crystal & space group & system & lab value & theory & surface energy γ [J m-2] \\
\hline
Fe & Fm-3m & (111) surface, 3.9 Å film & Fe (α (bcc), Im-3m): mean surface energy = 2.2 J/m² & MEAM (force field) & 2.06 \\